{"formula": "MgAl2S4", "sg": "Imma", "xc": "r2SCAN meta-GGA", "high-frequency dielectric constant ε∞ (r2SCAN)": 5.29}
{"formula": "CdBiNa3O5", "sg": "P-1, no. 2", "xc": "r2SCAN meta-GGA", "crystal density [g/cm³]": 6.04, "formation energy ΔEcp relative to the most competing phases [meV per atom]": -1, "E_coh per atom [eV/atom]": 3.57}
{"formula": "TiBa2O4", "sg": "Cmcm, no. 63", "xc": "HSE06 hybrid DFT", "calculated bandgap [eV]": 3.63}
{"formula": "MnCuF4", "sg": "P2/c, no. 13", "xc": "r²SCAN+U", "atomic volume [Å³/atom]": 13.3}
{"formula": "AgK5As2", "sg": "P6_3/mmc, no. 194", "xc": "HSE06 hybrid DFT", "calculated minimum direct energy gap [eV]": 1.05}
{"formula": "CdTi3C2", "sg": "P6_3/mmc, no. 194", "xc": "r2SCAN meta-GGA", "crystal density [g/cm³]": 5.81, "E_coh per atom [eV/atom]": 5.84, "electronic density of states at the Fermi level N(EF) [per eV per atom]": 0.34}
{"formula": "CrBiTeO6", "sg": "P312, no. 149", "xc": "r2SCAN meta-GGA", "magnetization M [Bohr magnetons per atom]": 0.00}
{"formula": "V2Mg3O5", "sg": "R3m, no. 160", "xc": "r²SCAN+U", "atomic volume [Å³/atom]": 9.6}
{"formula": "NiKH3", "sg": "Pm-3m, no. 221", "xc": "r2SCAN meta-GGA", "magnetization M [Bohr magnetons per atom]": 0.00}
{"formula": "Bi2CdBaRb2", "sg": "Pmc2_1, no. 26", "xc": "r²SCAN+rVV10", "atomic volume [Å³/atom]": 38.8}
{"formula": "Bi2Au3Na2Rb", "sg": "R-3m, no. 166", "xc": "HSEsol", "calculated minimum direct energy gap [eV]": 0.27, "crystal density [g/cm³]": 8.62, "formation energy ΔEcp relative to the most competing phases [meV per atom]": -8}
{"formula": "CoMgLa2O6", "sg": "P2_1/c, no. 14", "xc": "r²SCAN+U", "magnetization M [Bohr magnetons per atom]": 0.00}
{"formula": "CaPt3Be2", "sg": "P6/mmm", "xc": "r2SCAN meta-GGA", "E_f [eV/atom]": -0.93}
{"formula": "HfCuTlTe3", "sg": "Cmcm, no. 63", "xc": "r²SCAN+rVV10", "K0 [GPa]": 38}
{"formula": "WSrO4", "sg": "I4_1/amd, no. 141", "xc": "r2SCAN meta-GGA", "Eg^dir (r2SCAN starting bands) [eV]": 5.06}
{"formula": "Sn2NiEu", "sg": "Cmcm, no. 63", "xc": "r2SCAN meta-GGA", "E_f [eV/atom]": -0.53}